Simulation summary

r2SCAN meta-GGA run on Cu2ZrTeS2 (space group C2/m) finished: energy offset between the first and second valence bands = 0.58 eV
r2SCAN meta-GGA run on Ge2ON2 (space group No. 9) finished: energy offset between the first and second valence bands = 0.29 eV
r2SCAN meta-GGA run on Nb2Ba5O10 (space group No. 36) finished: energy offset between the first and second valence bands = 0.00 eV
r2SCAN+rVV10 run on Fr2AsCl5 (space group No. 107) finished: energy offset between the first and second valence bands = 0.85 eV
r2SCAN meta-GGA run on GaLiH3 (space group No. 14) finished: energy offset between the first and second valence bands = 0.33 eV
r2SCAN meta-GGA run on AlY2Li3S6 (space group No. 12) finished: energy offset between the first and second valence bands = 0.00 eV
r2SCAN meta-GGA run on MoCa2BaN4 (space group No. 61) finished: energy offset between the first and second valence bands = 0.00 eV
r2SCAN+rVV10 run on AuMgTlSe2 (space group No. 13) finished: energy offset between the first and second valence bands = 0.22 eV
r2SCAN+rVV10 run on NbHTeS (space group No. 160) finished: energy offset between the first and second valence bands = 0.40 eV
r2SCAN meta-GGA run on TaY3O7 (space group No. 1) finished: energy offset between the first and second valence bands = 0.02 eV
r2SCAN meta-GGA run on IrAsTe (space group No. 14) finished: energy offset between the first and second valence bands = 0.77 eV
r2SCAN+rVV10 run on AlRbTe2 (space group No. 140) finished: energy offset between the first and second valence bands = 0.00 eV
r2SCAN meta-GGA run on TlK (space group No. 64) finished: energy offset between the first and second valence bands = 0.00 eV
r2SCAN+rVV10 run on Zr2I3Cl3 (space group No. 189) finished: energy offset between the first and second valence bands = 2.53 eV
r2SCAN meta-GGA run on PtPd3Rb2O6 (space group No. 166) finished: energy offset between the first and second valence bands = 0.00 eV
r2SCAN+rVV10 run on RbNaGe2As2 (space group P3m1) finished: energy offset between the first and second valence bands = 0.81 eV
r2SCAN meta-GGA run on Y2TlF7 (space group No. 65) finished: energy offset between the first and second valence bands = 0.70 eV
r2SCAN meta-GGA run on Hg3CaCs4F12 (space group No. 229) finished: energy offset between the first and second valence bands = 0.77 eV
r2SCAN+rVV10 run on CeCaRb2S4 (space group No. 10) finished: energy offset between the first and second valence bands = 0.15 eV
r2SCAN meta-GGA run on Sr4N2BrCl (space group No. 166) finished: energy offset between the first and second valence bands = 0.00 eV
r2SCAN meta-GGA run on KGa(CO3)2 (space group R-3) finished: energy offset between the first and second valence bands = 0.01 eV
r2SCAN meta-GGA run on Ta2CdRa3O9 (space group No. 164) finished: energy offset between the first and second valence bands = 0.00 eV
r2SCAN+rVV10 run on MgLa2N2I2 (space group No. 139) finished: energy offset between the first and second valence bands = 0.92 eV
r2SCAN+rVV10 run on Rb2GeP2 (space group No. 72) finished: energy offset between the first and second valence bands = 0.49 eV
r2SCAN meta-GGA run on In3BiK4O8 (space group No. 166) finished: energy offset between the first and second valence bands = 1.52 eV
r2SCAN+rVV10 run on C3H13Cl2N3OPt (space group No. 2) finished: energy offset between the first and second valence bands = 0.87 eV
r2SCAN+rVV10 run on KBr2F (space group No. 123) finished: energy offset between the first and second valence bands = 0.77 eV
r2SCAN meta-GGA run on KNa4F5 (space group C2/m) finished: energy offset between the first and second valence bands = 0.00 eV
r2SCAN meta-GGA run on Cd2K2TeO6 (space group No. 12) finished: energy offset between the first and second valence bands = 0.11 eV
r2SCAN+rVV10 run on C9H6N2O3 (space group P21/c) finished: energy offset between the first and second valence bands = 0.00 eV
r2SCAN+rVV10 run on Rb2SrZn2S4 (space group C2/m) finished: energy offset between the first and second valence bands = 0.11 eV
r2SCAN+rVV10 run on AlCdNaCl6 (space group No. 149) finished: energy offset between the first and second valence bands = 0.00 eV